Simulation summary

harmonic phonons (r2SCAN+U, with PBEsol+U's Born charges) gives ZnNiSi2O6 (space group #15) a lowest optical phonon at Γ (negative if imaginary) by r2SCAN+U of 112 cm⁻¹, a highest phonon at Γ without the LO shift by r2SCAN+U of 1066 cm⁻¹, a lowest phonon among the waves that double the cell (negative if imaginary) by r2SCAN+U of 40 cm⁻¹, a most imaginary phonon (negative, or 0 if there is none) by r2SCAN+U of 0 cm⁻¹, a top of the phonon spectrum by r2SCAN+U of 1120 cm⁻¹ and a mean phonon frequency by r2SCAN+U of 471 cm⁻¹.